Calculated properties

WC run on Na2ZnGeS3Te (space group Cm) finished: harmonic average of the effective mass of holes over crystal directions = 0.839 m_e
HSE06 hybrid DFT run on MgLi2TiSe4 (space group I-4) finished: harmonic average of the effective mass of holes over crystal directions = 1.134 m_e
GGA-PBEsol run on BaCaIn2Al2Te8 (space group P422) finished: harmonic average of the effective mass of holes over crystal directions = 0.566 m_e, polycrystalline shear modulus in the Voigt-Reuss-Hill approximation = 14.58 GPa, E_VRH = 36.69 GPa, maximum zone-centre phonon frequency ω_max of the modelled cell = 315.2 cm^-1, energy of mixing ΔE_mix (reference states: BaInAlTe4 and CaInAlTe4, both in space group P4/nbm) = 1.950 meV/atom, polycrystalline Poisson's ratio ν (Hill average) = 0.258
TASK run on bismuth orthoniobate (space group P2/c) finished: harmonic average of the effective mass of holes over crystal directions = 0.865 m_e